crystal & case & functional & remark & result \\
\hline
bare Si(001)-(2×1) surface, biaxial strain −1.5% & reaction BH3(g) → BH2* + H* (dissociative adsorption) at the two atoms of one dimer (bare Si and bare Si), 2.29 nm² cell & r2SCAN+rVV10 & - & zero-point correction to the activation barrier (from the adsorbed state) -0.05 eV; zero-point correction to the transition-state energy (relative to the separated reactants) 0.06 eV; zero-point correction to the adsorption energy before reaction 0.11 eV; zero-point correction to the reaction energy (from the separated reactants to the product) 0.07 eV \\
a-SiO$_{2}$ with 4.1 OH/nm² & reaction O-H* + O-SiPh(OMe)2* → (O)2SiPh(OMe)* + MeOH (later ligand exchange; following O-H* + SiPh(OMe)3 → O-SiPh(OMe)2* + MeOH; the grafted Si is bonded to one O of the surface), 1.45 nm² cell & r2SCAN+rVV10 & one patch of a glass that a learned potential made & zero-point correction to the activation barrier -0.08 eV \\